SrAgAuIn (R3m, no. 160)
functional: r2SCAN
ρλ figure of merit along the worst transport axis: 21.1 ×10⁻¹⁶ Ω m²

C13H11N3O (P-1, no. 2)
functional: r2SCAN+rVV10
effective mass of electrons at an angle of 5° to the crystallographic a axis: 2.0 m₀
electron effective mass at 9° from the normal to the ac plane: 6.6 m₀

Y6Rh2N (P21/c, no. 14)
functional: r2SCAN
4d orbital population per Y atom (occupied states): 1.9
normalized first moment of the occupied Y 4d projected density of states about E_F: -1.91 eV
4d orbital population per Rh atom (occupied states): 8.4
normalized first moment of the occupied Rh 4d projected density of states about E_F: -2.59 eV
2p orbital population per N atom (occupied states): 4.2
normalized first moment of the occupied N 2p projected density of states about E_F: -3.73 eV

AgGaSeS (I212121, no. 24)
functional: r2SCAN shifted to the HSE06 gap
refractive index n (λ → ∞): 2.55
ion-clamped dielectric constant: 6.49
n(589 nm): 2.83
birefringence Δn at long wavelengths: 0.051
refractive-index anisotropy at 589 nm: 0.091
direct absorption edge (α = 1 μm⁻¹): 2.00 eV